First-principles data

(0001) surface of β-Si<sub>3</sub>N<sub>4</sub> with NH<sub>2</sub> and NH coverages of 6.0 and 6.0 nm⁻², Ru atom (in a molecule with no bond to the surface; bonded to 10 C) of intact adsorbed Ru(EtCp)2, at a coverage of 0.67/nm² by r²SCAN ΔSCF on r²SCAN+rVV10 geometries (remark: not checked against measurements; less sure for a transition metal in a compound) => core-level Ru 3d5/2 binding-energy shift (relative to Ru bonded to 10 C in gaseous Ru(EtCp)2) -0.77 eV, initial-state part of the Ru 3d5/2 shift (relative to Ru bonded to 10 C in gaseous Ru(EtCp)2) -0.05 eV, final-state (screening) part of the Ru 3d5/2 shift (relative to Ru bonded to 10 C in gaseous Ru(EtCp)2) -0.72 eV
bare a-Al<sub>2</sub>O<sub>3</sub>, Ru atom (bonded to 10 C, and to Al of the surface) of intact adsorbed RuCp2, at a coverage of 0.90/nm² by PBEsol ΔSCF on r²SCAN+rVV10 geometries (remark: not checked against measurements; one small patch, and a learned potential made the glass; a bond of the surface opens; less sure for a transition metal in a compound) => core-level Ru 3d5/2 binding-energy shift (relative to Ru bonded to 10 C in gaseous RuCp2) 2.10 eV
amorphous HfO2 with 6.7 F per nm², Ru atom (bonded to 10 C) of intact adsorbed Ru(EtCp)2, coverage 0.84 per nm² by PBEsol ΔSCF on r²SCAN+rVV10 geometries (remark: not checked against measurements; one small patch, and a learned potential made the glass; the surface is metastable, as it has a lower form; less sure for a transition metal in a compound) => core-level Ru 3d5/2 binding-energy shift (relative to Ru bonded to 10 C in gaseous Ru(EtCp)2) 0.14 eV
clean RuAl(110), Ru atom (bonded to 6 C, and to 2 Ru and 2 Al of the surface) of intact adsorbed RuCp2, at a coverage of 1.00/nm² by PBEsol ΔSCF on r²SCAN+rVV10 geometries (remark: not checked against measurements; partly dissociated, with a bond stretched by over 18%; at best metastable, as a reacted form is lower; less sure for a transition metal in a compound) => core-level Ru 3d5/2 binding-energy shift (relative to Ru bonded to 10 C in gaseous RuCp2, after adding the adsorbate-free surface's work function) -1.27 eV